Calculated properties

crystal  case  method  remark  result
bare W(110)  Si2Cl6 adsorbed on a full inhibitor layer of aniline (bound by aniline → C6H6N* + ½ H2; 2.7 per nm²), less one molecule per cell,, 1.48 nm² cell  transition-state theory on r2SCAN+rVV10  not checked against measurements; with estimated vibrations  Arrhenius activation energy Ea,des for desorption of the intact molecule, T = 400 °C 0.66 eV; log10(A_des / s⁻¹) for molecular desorption at 400 °C 16.9; log10 of the molecular desorption rate constant in s⁻¹ at 250 °C 10.5; log10 of the molecular desorption rate constant in s⁻¹ at 400 °C 11.9; log10 of the molecular desorption rate constant in s⁻¹ at 550 °C 12.8
OH-terminated a-MoO3 (4.1 OH/nm²) as a model for molybdenum native oxide  bis(ethylbenzene)molybdenum adsorbed, simulation cell cross-section 1.46 nm²  transition-state theory on rev-vdW-DF2//r2SCAN+rVV10  not checked against measurements; one patch of a glass that a learned potential made  Arrhenius activation energy Ea,des for desorption of the intact molecule, T = 250 °C 2.07 eV; log10 of the molecular desorption rate constant in s⁻¹ at 150 °C -5.8; log10 of the molecular desorption rate constant in s⁻¹ at 250 °C -1.1; log10 of the molecular desorption rate constant in s⁻¹ at 350 °C 2.1; log10 of the molecular desorption rate constant in s⁻¹ at 450 °C 4.4
Cu2O(100) with 5.6 bridging OH/nm² (model of native copper oxide)  HfCl4 adsorbed on a full inhibitor layer of 3-hexyne (bound by hexyne + H* → C6H11*; 2.8 per nm²), simulation cell cross-section 1.43 nm²  transition-state theory on optB88-vdW//r2SCAN+rVV10  not checked against measurements; it binds more strongly between the inhibitors; with estimated vibrations  Arrhenius activation energy Ea,des for desorption of the intact molecule, T = 250 °C 1.08 eV; log10 of the molecular desorption rate constant in s⁻¹ at 150 °C 5.3; log10 of the molecular desorption rate constant in s⁻¹ at 250 °C 7.8; log10 of the molecular desorption rate constant in s⁻¹ at 350 °C 9.4
alpha-cristobalite SiO2(101) with 4.9 surface OCH3 sites/nm²  MoCl5 adsorbed, simulation cell cross-section 1.63 nm²  transition-state theory on HSE06-D3(BJ)//r2SCAN+rVV10  not checked against measurements  Arrhenius activation energy Ea,des for desorption of the intact molecule, T = 250 °C 0.71 eV; log10 of the molecular desorption rate constant in s⁻¹ at 150 °C 9.2; log10 of the molecular desorption rate constant in s⁻¹ at 250 °C 10.8; log10 of the molecular desorption rate constant in s⁻¹ at 350 °C 11.9; log10 of the molecular desorption rate constant in s⁻¹ at 450 °C 12.7
bare ruthenium(0001)  bis(ethylcyclopentadienyl)ruthenium adsorbed on a full inhibitor layer of (diethylamino)trimethylsilane (bound by SiMe3(NEt2) → SiC7H18N* + ½ H2; 1.9 per nm²), less one molecule per cell,, simulation cell cross-section 1.57 nm²  transition-state theory on r2SCAN+rVV10  not checked against measurements; the inhibitors move aside, over an unknown barrier; with estimated vibrations  Arrhenius activation energy Ea,des for desorption of the intact molecule, T = 250 °C 2.63 eV; log10(A_des / s⁻¹) for molecular desorption at 250 °C 18.5; log10 of the molecular desorption rate constant in s⁻¹ at 150 °C -12.8; log10 of the molecular desorption rate constant in s⁻¹ at 250 °C -6.8; log10 of the molecular desorption rate constant in s⁻¹ at 350 °C -2.8
amorphous HfO2 film surface with an areal OH density of 6.7/nm²  diethylzinc adsorbed on a full inhibitor layer of butanethiol (bound by BuSH + OH* → C4H9S* + H2O; 3.3 per nm²), less one molecule per cell,, simulation cell cross-section 1.19 nm²  transition-state theory on optB88-vdW//r2SCAN+rVV10  not checked against measurements; one patch of a glass that a learned potential made; with estimated vibrations  Arrhenius activation energy Ea,des for desorption of the intact molecule, T = 250 °C 0.68 eV; log10 of the molecular desorption rate constant in s⁻¹ at 150 °C 8.9; log10 of the molecular desorption rate constant in s⁻¹ at 250 °C 10.5; log10 of the molecular desorption rate constant in s⁻¹ at 350 °C 11.5
bare TiN(100) slab  RuO4 adsorbed on a full inhibitor layer of diethyl sulfide (bound by Et2S → C2H5S* + C2H5*; 2.2 per nm²), simulation cell cross-section 1.78 nm²  transition-state theory on optB88-vdW//r2SCAN+rVV10  not checked against measurements; its electronic state is in doubt; with estimated vibrations  Arrhenius activation energy Ea,des for desorption of the intact molecule, T = 250 °C 4.91 eV; log10 of the molecular desorption rate constant in s⁻¹ at 150 °C -40.7; log10 of the molecular desorption rate constant in s⁻¹ at 250 °C -29.5; log10 of the molecular desorption rate constant in s⁻¹ at 350 °C -21.9
bare amorphous Al2O3  bis(ethylbenzene)molybdenum adsorbed, 1.11 nm² cell  transition-state theory on ωB97M-V//r2SCAN+rVV10  not checked against measurements; crowded by its periodic images; includes a rearrangement of the surface; one patch of a glass that a learned potential made  Arrhenius activation energy Ea,des for desorption of the intact molecule, T = 250 °C 1.81 eV; log10 of the molecular desorption rate constant in s⁻¹ at 150 °C -2.4; log10 of the molecular desorption rate constant in s⁻¹ at 250 °C 1.7; log10 of the molecular desorption rate constant in s⁻¹ at 350 °C 4.5; log10 of the molecular desorption rate constant in s⁻¹ at 450 °C 6.5
bare NiAl(110)  tetrakis(tert-butoxo)hafnium adsorbed, 0.92 nm² cell  transition-state theory on r2SCAN+rVV10  not checked against measurements; crowded by its periodic images  Arrhenius activation energy Ea,des for desorption of the intact molecule, T = 250 °C 1.87 eV; log10(A_des / s⁻¹) for molecular desorption at 250 °C 24.2; log10 of the molecular desorption rate constant in s⁻¹ at 150 °C 1.9; log10 of the molecular desorption rate constant in s⁻¹ at 250 °C 6.2; log10 of the molecular desorption rate constant in s⁻¹ at 350 °C 9.0; log10 of the molecular desorption rate constant in s⁻¹ at 450 °C 11.1
model Ru native oxide: disordered RuO2 overlayer on Ru(0001), 3.8 OH per nm²  bis(ethylcyclopentadienyl)ruthenium adsorbed on a full inhibitor layer of butanethiol (bound by BuSH + OH* → C4H9S* + H2O; 3.8 per nm²), simulation cell cross-section 1.57 nm²  transition-state theory on optB88-vdW//r2SCAN+rVV10  not checked against measurements; its electronic state is in doubt; one patch of a glass that a learned potential made; with estimated vibrations  Arrhenius activation energy Ea,des for desorption of the intact molecule, T = 250 °C 0.79 eV; log10 of the molecular desorption rate constant in s⁻¹ at 150 °C 8.8; log10 of the molecular desorption rate constant in s⁻¹ at 250 °C 10.7; log10 of the molecular desorption rate constant in s⁻¹ at 350 °C 11.9
amorphous Ta2O5 film surface with an areal OH density of 4.7/nm²  MoCl5 adsorbed on a full inhibitor layer of butanethiol (bound by BuSH + OH* → C4H9S* + H2O; 3.1 per nm²), less one molecule per cell,, simulation cell cross-section 1.27 nm²  transition-state theory on optB88-vdW//r2SCAN+rVV10  not checked against measurements; one patch of a glass that a learned potential made; the slab has a lower form; with estimated vibrations  Arrhenius activation energy Ea,des for desorption of the intact molecule, T = 400 °C 1.47 eV; log10 of the molecular desorption rate constant in s⁻¹ at 250 °C 3.1; log10 of the molecular desorption rate constant in s⁻¹ at 400 °C 6.3; log10 of the molecular desorption rate constant in s⁻¹ at 550 °C 8.3
θ-TaN(0001) slab with a complete layer of NH sitting where the next N atoms would be  aniline adsorbed, simulation cell cross-section 0.89 nm²  transition-state theory on rev-vdW-DF2//r2SCAN+rVV10  not checked against measurements; a structure isn't fully relaxed; its electronic state is in doubt  Arrhenius activation energy Ea,des for desorption of the intact molecule, T = 250 °C 0.39 eV; log10 of the molecular desorption rate constant in s⁻¹ at 150 °C 11.7; log10 of the molecular desorption rate constant in s⁻¹ at 250 °C 12.6
hydroxylated monoclinic ZrO2(-111), with 4.5 bridging OH per nm²  MoCl5 adsorbed on a full inhibitor layer of trimethoxy(propyl)silane (bound by Si(nPr)(OMe)3 + H* → SiC5H13O2* + CH4O; 2.3 per nm²), less one molecule per cell,, 1.33 nm² cell  transition-state theory on optB88-vdW//r2SCAN+rVV10  not checked against measurements; with estimated vibrations  Arrhenius activation energy Ea,des for desorption of the intact molecule, T = 400 °C 1.47 eV; log10 of the molecular desorption rate constant in s⁻¹ at 250 °C 3.6; log10 of the molecular desorption rate constant in s⁻¹ at 400 °C 6.8; log10 of the molecular desorption rate constant in s⁻¹ at 550 °C 8.7
(0001) surface of wurtzite CoO bearing 5.7 bridging OH groups per square nanometre, representing cobalt native oxide  MoCl5 adsorbed on a full inhibitor layer of butylphosphonic acid (bound by BuPO3H2 → PC4H10O3* + H*; 2.8 per nm²), simulation cell cross-section 1.40 nm²  transition-state theory on HSE06-D3(BJ)//r2SCAN+rVV10  not checked against measurements; with estimated vibrations  Arrhenius activation energy Ea,des for desorption of the intact molecule, T = 400 °C 1.37 eV; log10 of the molecular desorption rate constant in s⁻¹ at 250 °C 4.3; log10 of the molecular desorption rate constant in s⁻¹ at 400 °C 7.3; log10 of the molecular desorption rate constant in s⁻¹ at 550 °C 9.1
bare Cu(111)  HfCl4 adsorbed on a full inhibitor layer of diethyl disulfide (bound by Et2S2 → 2 C2H5S*; 2.7 per nm²), less one molecule per cell,, 1.48 nm² cell  transition-state theory on r2SCAN+rVV10  not checked against measurements; the inhibitors move aside, over an unknown barrier; the reference layer relaxed to a lower form; with estimated vibrations  Arrhenius activation energy Ea,des for desorption of the intact molecule, T = 250 °C 1.72 eV; log10(A_des / s⁻¹) for molecular desorption at 250 °C 16.8; log10 of the molecular desorption rate constant in s⁻¹ at 150 °C -3.7; log10 of the molecular desorption rate constant in s⁻¹ at 250 °C 0.2; log10 of the molecular desorption rate constant in s⁻¹ at 350 °C 2.9
amorphous Si3N4 with 4.3 NH2 and 4.3 NH per 100 Å² of surface  MoCl5 adsorbed on a full inhibitor layer of phenol (bound by phenol → C6H5O* + H*; 1.7 per nm²), simulation cell cross-section 1.16 nm²  transition-state theory on rev-vdW-DF2//r2SCAN+rVV10  not checked against measurements; one patch of a glass that a learned potential made; the slab has a lower form; with estimated vibrations  Arrhenius activation energy Ea,des for desorption of the intact molecule, T = 400 °C 1.38 eV; log10 of the molecular desorption rate constant in s⁻¹ at 250 °C 5.9; log10 of the molecular desorption rate constant in s⁻¹ at 400 °C 8.9; log10 of the molecular desorption rate constant in s⁻¹ at 550 °C 10.8
bare C54-phase TiSi2(001)  H2O adsorbed on a full inhibitor layer of acetic acid (bound by AcOH → C2H3O2* + H*; 3.2 per nm²), simulation cell cross-section 1.57 nm²  transition-state theory on rev-vdW-DF2//r2SCAN+rVV10  r2SCAN+rVV10 missed its lab check on layers' densities and losses; includes a rearrangement of the surface; the slab has a lower form  Arrhenius activation energy Ea,des for desorption of the intact molecule, T = 250 °C 0.65 eV; log10 of the molecular desorption rate constant in s⁻¹ at 150 °C 8.7; log10 of the molecular desorption rate constant in s⁻¹ at 250 °C 10.2; log10 of the molecular desorption rate constant in s⁻¹ at 350 °C 11.2; log10 of the molecular desorption rate constant in s⁻¹ at 450 °C 11.9
amorphous WO3 with 4.1 OH per nm² (a model of tungsten's native oxide), carrying the product of O-H* + Ru(EtCp)(dmpd) → O-Ru(EtCp)* + Hdmpd  H2 adsorbed, 1.46 nm² cell  transition-state theory on r2SCAN+rVV10  not checked against measurements; one patch of a glass that a learned potential made; the precursor's own reaction is doubtful  Arrhenius activation energy Ea,des for desorption of the intact molecule, T = 250 °C 0.37 eV; log10(A_des / s⁻¹) for molecular desorption at 250 °C 15.4; log10 of the molecular desorption rate constant in s⁻¹ at 150 °C 11.0; log10 of the molecular desorption rate constant in s⁻¹ at 250 °C 11.8; log10 of the molecular desorption rate constant in s⁻¹ at 350 °C 12.4; log10 of the molecular desorption rate constant in s⁻¹ at 450 °C 12.8